Simulation summary

crystal & space group & system & lab value & theory & remark & surface energy [J m⁻²] \\
\hline
HgCdTe₂ & P3m1 & (11-20) slab, 6.9 Å thick layer & - & GGA-PBE & doubtful: it includes the strain energy of another functional's geometry & 0.2 \\
ZrSiS & P4/nmm & (100) slab, 7.0 Å thick layer & - & GGA-PBE & doubtful: it includes the strain energy of another functional's geometry & 1.5 \\
β-TaNO & - & (001) slab, 5.1 Å thick layer & - & LDA & - & 2.0 \\
WMoSi4 & Cmmm & (010) surface, 7.9 Å film & - & GGA-PBE & - & 2.3 \\
GaInAsSb & R3m & (11-20) slab, 4.3 Å thick layer & - & WC & doubtful: it includes the strain energy of another functional's geometry & 0.4 \\
w-InN & - & (11-20) slab, 5.4 Å thick layer & - & r²SCAN & - & 1.6 \\
Mo₆W & C2/m & (001) slab, 15.7 Å thick layer & - & RPBE & doubtful: it includes the strain energy of another functional's geometry & 3.1 \\
Ni₄Pt₃ & C2/m & (100) slab, 16.0 Å thick layer & - & GGA-PBE & - & 2.0 \\
cubic Ag2O & Pn-3m & (111) surface, 8.3 Å film & - & LDA & doubtful: it includes the strain energy of another functional's geometry & 0.8 \\
B2 AgSc & Pm-3m & (110) slab, 9.7 Å thick layer & - & GGA-PBE & - & 1.1 \\
Co₂MoTa₃ & Fmm2 & (110) slab, 8.6 Å thick layer & - & MACE-MPA-0 (machine-learned potential) & - & 2.6 \\
PtNi3Al4 & Cmmm & (100) surface, 5.8 Å film & - & PET-OMat-S (machine-learned potential) & - & 2.0 \\
Mo₂WSi₆ & C222 & (001) slab, 6.6 Å thick layer & - & PET-OMAD-S (machine-learned potential) & - & 2.0 \\
wurtzite ZnTe & - & (10-10) slab, 15.1 Å thick layer & ZnTe (F-43m): surface energy = 0.56 J/m² ((110) face, fracture energy, fracture experiments) & PET-OMAD-S (machine-learned potential) & - & 0.3 \\
Ag3Pt & Pm-3m & (111) surface, 4.6 Å film & - & LDA & - & 1.6 \\
PbFCl-type BaFI & - & (100) slab, 11.5 Å thick layer & - & PET-MAD-S 1.6 (machine-learned potential) & - & 0.4 \\